| Formula | Case | Method | Remark | lg(k_fwd/s⁻¹) at 200 °C | lg(k_fwd/s⁻¹) at 300 °C | lg(k_fwd/s⁻¹) at 400 °C | log10 of the reverse rate constant in s⁻¹ at 300 °C, per site at unit coverages |
|---|---|---|---|---|---|---|---|
| breakdown of CH3NH already adsorbed on molybdenum (321) into CH3* and NH* | - | harmonic transition-state theory on rev-vdW-DF2 | this method missed its lab check on barriers | -1.4 | 1.2 | 3.0 | -8.1 |
| reaction Ru(hfac)2* → Ru(hfac)* + hfac* on Ru(0001) | hfac: hexafluoroacetylacetonate | harmonic transition-state theory on r2SCAN+rVV10//rev-vdW-DF2 | the same calculation in rev-vdW-DF2 missed its lab check on barriers | 1.7 | 3.9 | 5.4 | 6.6 |